r2SCAN ΔSCF on HSE06 geometries run on SiO2-covered Si(110), Si atom (bonded to 4 Si at 2.34 to 2.35 Å; 2.6 Å from the defect's centre; 6.5 Å into the Si from the interface) at interstitial H (charge -1; 8.2 Å into the Si from the interface) in a stack (remark: atoms' shifts narrowly missed their lab check; one small model of the interface; the frozen core made Si's shifts 12% too large in test molecules) finished: EB(Si 2p, with defect) − EB(Si 2p, same atom without defect) = -0.54 eV